First-principles data

Formula, Space group, Functional, Remark, ω_max(Γ) [cm^-1]
Co3PtAl2, "Cm, no. 8", EAM (force field), doubtful: it relaxed to a cell whose proportions differ from the given one's by over 8%; without LO-TO splitting, 318
HgGa2O2Se2, "P1, no. 1", SevenNet-l3i5 (machine-learned potential), without LO-TO splitting, 612
Au2Ag6As, "Immm, no. 71", DFT (PBEsol), without LO-TO splitting, 155
CoPtNi4, "Pm, no. 6", EAM (force field), without LO-TO splitting, 302